{"formula": "RuCoAg2", "sg": "P-3m1", "xc": "PBEsol+DMFT", "max. long-lived d moment (PM state) [Bohr magnetons]": 1.264, "largest instantaneous d-shell magnetic moment [Bohr magnetons]": 1.813}